Q: What does r²SCAN+D3(BJ) give for an isolated sheet of orthorhombic gadolinium tritelluride [Cmcm] (thickness 1 layer) (remark: doubtful: it includes the strain energy of another functional's geometry)?
A: The formation energy per atom is -1.02 eV/atom.